Formula & Symmetry & Case & Method & Result \\
\hline
Cs$_2$F$_6$Mo & P$\bar{3}$m1, No. 164 & - & HSE12s & max. atomic spin moment m$_s$ 1.741 μB \\
CaMn$_2$O$_5$ & Pmmn, No. 59 & uniaxial [001] strain of +3%, laterally clamped & r²SCAN & max. atomic spin moment m$_s$ 2.693 μB; uniaxial stress (+ tensile, − compressive) 2.421 GPa \\